Computed values

MgIn (P4/mmm, No. 123) | PET-OMat-S (machine-learned potential) (remark: doubtful: it relaxed to a cell whose proportions differ from the given one's by over 8%) | lowest optical phonon at the zone centre (negative if imaginary) 141.1 cm⁻¹
PtAs2 (Pnnm) | PBE | lowest optical phonon at the zone centre (negative if imaginary) 93.41 cm⁻¹
MnPtNi2 (Cmmm, No. 65) | MACE-MPA-0 (machine-learned potential) (remark: not the ground state) | lowest optical phonon at the zone centre (negative if imaginary) 86.50 cm⁻¹
Hg5S4Se (I-4m2) | PET-OMAD-S (machine-learned potential) | lowest optical phonon at the zone centre (negative if imaginary) 16.29 cm⁻¹
SnSc2Te4, 2D form | PET-OMat-S (machine-learned potential) | lowest optical phonon at the zone centre (negative if imaginary) 33.42 cm⁻¹
InCuGa2O4 (P-6m2, No. 187) | PBE | lowest optical phonon at the zone centre (negative if imaginary) 48.35 cm⁻¹
Pb2Cd2SeTe3 (Pmmm) | MACE-MPA-0 (machine-learned potential) | lowest optical phonon at the zone centre (negative if imaginary) -67.93 cm⁻¹
δ-HAlO2 (Pmn21, No. 31) | PBEsol (remark: doubtful) | lowest optical phonon at the zone centre (negative if imaginary) 268.6 cm⁻¹
Ti2NF2Cl (Pmmm, No. 47) | SevenNet-0 (machine-learned potential) | lowest optical phonon at the zone centre (negative if imaginary) 104.3 cm⁻¹
MoTe2, sheet, -2.4% biaxial strain in its plane | PBE | lowest optical phonon at the zone centre (negative if imaginary) 115.1 cm⁻¹
HfZrN2 (P4/mmm, No. 123), at the lattice parameters of HfTiN2 | PET-OMat-S (machine-learned potential) | lowest optical phonon at the zone centre (negative if imaginary) 183.6 cm⁻¹
WMoSi4 (Cmmm) | PBEsol | lowest optical phonon at the zone centre (negative if imaginary) 176.6 cm⁻¹